When the (100) surface of D022 TaNi3 (I4/mmm) (3.6 Å film) is calculated with EAM (force field), the surface energy γ is 2.20 J/m^2.
We ran HSE06 on the (11-20) surface of GaBP2 (P3m1) (3.5 Å film) and found that its surface energy γ is 0.41 J/m^2.
When the (11-20) surface of NaPdO6I (P312) (5.1 Å film) is calculated with PET-OMat-S (machine-learned potential), the surface energy γ is 0.99 J/m^2.
When Hf$_2$TlC(10$\bar{1}$0) surface (P6$_3$/mmc) (thickness t = 8.6 Å) is calculated with PET-OMAD-S (machine-learned potential), the surface energy γ is 2.16 J/m^2.
We ran PBEsol on 1T-palladium diselenide(11$\bar{2}$0) surface (P$\bar{3}$m1) (thickness t = 7.5 Å) and found that its surface energy γ is 0.90 J/m^2.
When the (11-20) surface of Ba2AuN (R-3m) (14.0 Å film) is calculated with WC (remark: doubtful: it includes the strain energy of another functional's geometry), the surface energy γ is 0.70 J/m^2.
When Sn$_3$Se$_4$(110) surface (C2/m) (thickness t = 7.6 Å) is calculated with PBEsol, the surface energy γ is 0.35 J/m^2.
We ran PET-MAD-S 1.6 (machine-learned potential) on the (001) surface of Ta4Pd (Fmmm) (11.1 Å film) and found that its surface energy γ is 2.53 J/m^2.
When the (11-20) surface of Ba2AuSi (R3m) (4.4 Å film) is calculated with r2SCAN+SOC (remark: doubtful: it includes the strain energy of another functional's geometry), the surface energy γ is 0.54 J/m^2.
When the (010) surface of MgPb3S3Se (Cm) (8.2 Å film) is calculated with MACE-MPA-0 (machine-learned potential), the surface energy γ is 0.22 J/m^2.
When In$_3$Te(11$\bar{2}$0) surface (R$\bar{3}$m) (thickness t = 8.2 Å) is calculated with PET-MAD-S 1.6 (machine-learned potential), the surface energy γ is 0.32 J/m^2.
When Ba$_3$Mg$_2$Zn(110) surface (P4/mmm) (thickness t = 11.6 Å) is calculated with HSE06 (remark: doubtful: it includes the strain energy of another functional's geometry), the surface energy γ is 0.41 J/m^2.
When the (11-20) facet of RbLi2InCl6 (R-3) (film thickness 12.7 Å) is calculated with PET-OMAD-S+D3(BJ) (machine-learned potential), the surface energy γ is 0.33 J/m^2.
We ran HSE06 on TiNb(110) surface (P4/mmm) (thickness t = 7.2 Å) (remark: doubtful: it includes the strain energy of another functional's geometry) and found that its surface energy γ is 2.26 J/m^2.
When CaBiO$_2$I(110) surface (Cmcm) (thickness t = 10.5 Å) is calculated with PBEsol, the surface energy γ is 0.65 J/m^2.
When the (101) surface of CaZn4Al2 (I4/mmm) (8.2 Å film) is calculated with HSE06 (remark: doubtful: it includes the strain energy of another functional's geometry), the surface energy γ is 0.80 J/m^2.